DFT results

Calculations on Fe3Ni2 [C2/m] with PET-OMat-S (machine-learned potential) (remark: without LO-TO splitting) yield an ω_max(Γ) of 283 cm^-1.